{"formula": "RhGe4", "sg": "P3121", "xc": "r2SCAN meta-GGA", "average volume per atom [Å^3/atom]": 17.5}
{"formula": "MnInF3", "sg": "P213", "xc": "r2SCAN+U", "average volume per atom [Å^3/atom]": 16.1}